Computed values

[HSE06 on r²SCAN geometries] indium gallium oxide (amorphous, 1 In per 2 Ga), O atom (bonded to 2 In and 2 Ga; 2.81 Å from the defect) at an O vacancy (charge 0; the missing O was bonded to 2 In and 1 Ga; nearest metals Ga at 1.5 Å, In at 1.8 Å, In at 2.3 Å, Ga at 3.4 Å and Ga at 3.4 Å) (remark: such values missed their lab check; a learned potential made the glass): NQCC C_Q for ¹⁷O = 5.51 MHz
[r²SCAN] amorphous InGaZnO_x (In/Ga/Zn molar ratio 10/1/1), O atom (bonded to 2 In and 1 Ga at 1.84 to 2.15 Å), non-defective cell, melt-quench realization 7 (remark: such values missed their lab check; a learned potential made the glass): NQCC C_Q for ¹⁷O = 5.01 MHz, asymmetry parameter η of the electric field gradient tensor = 0.59
[r²SCAN] indium zinc oxide (amorphous, 2 In per 1 Zn), O atom (bonded to 2 In and 1 Zn at 1.98 to 2.25 Å), non-defective cell, melt-quench realization 7 (remark: such values missed their lab check; a learned potential made the glass): NQCC C_Q for ¹⁷O = 3.73 MHz, asymmetry parameter η of the electric field gradient tensor = 0.50
[HSE06 on r²SCAN geometries] amorphous In-Ga-Zn oxide (In:Ga:Zn = 2:1:1), O atom (bonded to 2 In and 1 Ga; to 3 In and 1 Ga without the defect; 3.08 Å from the defect) at an O vacancy holding one H (charge +1; as H on metal; the missing O was bonded to 1 In, 2 Ga and 1 Zn; nearest metals Ga at 1.8 Å, Zn at 1.8 Å, In at 2.2 Å, Ga at 2.9 Å and In at 3.7 Å) (remark: such values missed their lab check; a learned potential made the glass): NQCC C_Q for ¹⁷O = 5.86 MHz